At the HSE06-D3(BJ)//r²SCAN+rVV10 level, the reaction RuEt(CO)2* + H2 → RuH(CO)2* + C2H6 on hydroxylated monoclinic ZrO2(-111), with 4.5 bridging OH per nm², carrying the product of O-H* + RuCpEt(CO)2 → O-RuEt(CO)2* + CpH (surface cell area 1.33 nm²) (remark: not checked against measurements; the reference surface relaxed to a lower form) shows an E(adsorbed products) − E(separated reactants) of -0.91 eV, an overall reaction energy, separated reactants to separated products of -0.50 eV, a ΔE_rxn (separated reactants → separated products, surface annealed) of -0.87 eV and an energy of desorption of the volatile product of 0.41 eV.

According to transition-state theory on r²SCAN+rVV10, bis(cyclopentadienyl)nickel adsorbed on a full inhibitor layer of butanethiol (bound by BuSH → C4H9S* + ½ H2; 5.6 per nm²), less one molecule per cell, on clean (100)-oriented TiN surface (surface cell area 1.78 nm²) (remark: not checked against measurements; the reference layer relaxed to a lower form; with estimated vibrations) has a log10 of the molecular desorption rate constant in s⁻¹ at 150 °C of 12.2.